{"formula": "triclinic C16H10ZnN4O2", "sg": "P-1, no. 2", "case": "at 4 GPa", "xc": "r²SCAN+D3(BJ)", "remark": "doubtful", "electron effective mass [mₑ]": 5.46}
{"formula": "rhombohedral SrLa2HfO6", "sg": "R-3, no. 148", "xc": "LAK", "electron effective mass [mₑ]": 0.61}
{"formula": "GaAl5P4As2", "sg": "Cm", "case": "-1% biaxial strain in the (001) plane", "xc": "LDA", "electron effective mass [mₑ]": 0.39}
{"formula": "hexagonal CsMnBr3", "sg": "P63/mmc, no. 194", "case": "(0001) biaxial strain, ε∥ = +2%, ε⊥ = 0", "xc": "HSE06", "remark": "not the ground state", "electron effective mass [mₑ]": 1.13}
{"formula": "orthorhombic InAlBP3", "sg": "Imm2, no. 44", "xc": "EV93", "electron effective mass [mₑ]": 0.43}
{"formula": "wurtsalt ZnZrN2", "sg": "P3m1", "xc": "PBEsol", "remark": "doubtful", "electron effective mass [mₑ]": 1.53}
{"formula": "MgHfO3", "sg": "R-3", "xc": "r2SCAN", "electron effective mass [mₑ]": 2.06}
{"formula": "triclinic C14H12F12I2N2", "sg": "P-1, no. 2", "xc": "HSE06+D3(BJ)", "remark": "doubtful", "electron effective mass [mₑ]": 4.51}
{"formula": "ZrSn2Se6", "sg": "P-3m1", "xc": "rev-vdW-DF2", "electron effective mass [mₑ]": 0.42}
{"formula": "C10H10F6ClN2P", "sg": "C2/m", "xc": "HSE06+D3", "remark": "doubtful", "electron effective mass [mₑ]": 3.51}
{"formula": "C18H12F4", "sg": "P-1", "case": "-1% uniaxial strain along [010]", "xc": "rVV10", "remark": "doubtful", "electron effective mass [mₑ]": 1.92}
{"formula": "triclinic C10H14O4Pt", "sg": "P-1, no. 2", "case": "at 2 GPa", "xc": "optB88-vdW", "electron effective mass [mₑ]": 2.35}
{"formula": "rhombohedral Mg5SSeTe3", "sg": "R3m, no. 160", "xc": "r2SCAN", "electron effective mass [mₑ]": 0.24}
{"formula": "monoclinic Na6Si2O7", "sg": "P2/c, no. 13", "case": "(001) biaxial strain, ε∥ = +2%, ε⊥ = 0", "xc": "PBEsol", "electron effective mass [mₑ]": 0.46}
{"formula": "ScHSSe", "sg": "Cmc21", "xc": "r²SCAN+D3(BJ)", "electron effective mass [mₑ]": 1.01}
{"formula": "trigonal Li2AgF3", "sg": "P-3m1, no. 164", "case": "at 6 GPa", "xc": "PBEsol", "electron effective mass [mₑ]": 1.09}